Simulation summary

According to r²SCAN+rVV10, the reaction Ti-O + H2S → Ti-SH + H-O of one molecule with one Ti-O bond in a-TiO₂ (at the saddle point for one 1.88 Å bond chosen for a low-lying saddle, Ti under attack bound to 6 O, departing O bound to 3 Ti at 94° and 131° from the bond) (remark: a learned potential made the glass; other bonds change too; the attacked bond doesn't fully break; a higher saddle may lie on the way) has a Bader effective charge of the Ti being attacked of 2.24 e, a Bader charge of the leaving oxygen of -1.21 e, a Bader charge on the S atom of the molecule of -0.30 e and a Bader charge of the transferred hydrogen of 0.43 e.
At the r²SCAN+rVV10 level, the reaction Ti-O + HF → Ti-F + H-O of one molecule with one Ti-O bond in a-SrTiO₃ (single reactive Ti–O bond (1.79 Å, chosen for low TS energy), attacked Ti coordinated to 5 O, leaving O coordinated to 2 Ti and 1 Sr, making 106° and 157° with the bond, in the post-reaction structure) (remark: a learned potential made the glass; other bonds change too; the molecule falls apart with no barrier; the attacked bond doesn't fully break) shows a Bader effective charge of the Ti being attacked of 2.28 e, a Bader charge of the leaving oxygen of -1.31 e, a Bader charge on the F atom of the molecule of -0.81 e and a Bader charge of the transferred hydrogen of 0.64 e.